Calculated properties

We ran r2SCAN meta-GGA on the B2 BeRh (310) surface and found that its surface energy γ is 2.53 J/m². We ran r2SCAN meta-GGA on the (10-13) surface of CaPd5 (P6/mmm) and found that its WF is 4.39 eV.